Simulation summary

crystal & symmetry & method & result \\
\hline
RuIrZn$_{6}$ & Pmm2 & r²SCAN & unscreened plasma energy of the conduction electrons 3.76 eV; minimum unscreened plasma energy over polarizations 3.00 eV; ħω of the lowest plasmon 16.54 eV; solar energy absorption of an opaque layer 42 %; daylight transmission at 10 nm thickness 22 %; hyperbolic bandwidth 0.00 eV \\
MnCo$_{2}$Al$_{4}$ & R$\bar{3}$m & r²SCAN & unscreened plasma energy of the conduction electrons 4.11 eV; minimum unscreened plasma energy over polarizations 1.32 eV; ħω of the lowest plasmon 18.07 eV; plasmonic FOM (−Re ε/Im ε) at 633 nm 0.10; solar energy absorption of an opaque layer 47 %; daylight transmission at 10 nm thickness 34 % \\
Mg2Ga2Al3 & Cmmm & r²SCAN & unscreened plasma energy of the conduction electrons 8.73 eV; minimum unscreened plasma energy over polarizations 8.28 eV; ħω of the lowest plasmon 14.15 eV; plasmonic FOM (−Re ε/Im ε) at 633 nm 1.5; solar energy absorption of an opaque layer 14 %; daylight transmission at 10 nm thickness 11 % \\
Sc4Pt5Al & P4/mmm & r²SCAN & unscreened plasma energy of the conduction electrons 5.87 eV; minimum unscreened plasma energy over polarizations 3.43 eV; ħω of the lowest plasmon 12.09 eV; plasmonic FOM (−Re ε/Im ε) at 633 nm 0.58; solar energy absorption of an opaque layer 35 %; daylight transmission at 10 nm thickness 44 % \\